Computed values

Compound  Symmetry  Theory  Remark  Enthalpy of formation [eV/atom]
C<sub>18</sub>H<sub>16</sub>Cl<sub>2</sub>N<sub>4</sub>O<sub>2</sub>S<sub>2</sub>  P-1, #2  MACE-MPA-0+D3(BJ) (machine-learned potential)  doubtful: it relaxed to a cell whose proportions differ from the given one's by over 8%  -0.27
ordered Cd<sub>0.75</sub>Zn<sub>0.25</sub>Se  C2/m, #12  SG4  doubtful: it includes the strain energy of another functional's geometry  -0.43
IrNbPb2O6  No. 225  DFT (PBEsol)  -  -1.57
C<sub>2</sub>H<sub>8</sub>NO<sub>2</sub>P  P2<sub>1</sub>/c, #14  mBEEF  doubtful: it includes the strain energy of another functional's geometry  -0.67